Simulation summary

* Ir₂B in P6₃/mmc, no. 194: DFT-r2SCAN volume 11.8 Å³/atom
* YMg₂Si₂ in P3̄m1, no. 164: DFT-r2SCAN volume 22.7 Å³/atom
* Cu₂MnSiSe₄ in Pmn2₁, no. 31: r²SCAN+rVV10 volume 21.4 Å³/atom
* Lu₂Se₂S in Fddd, no. 70: rev-vdW-DF2 volume 25.6 Å³/atom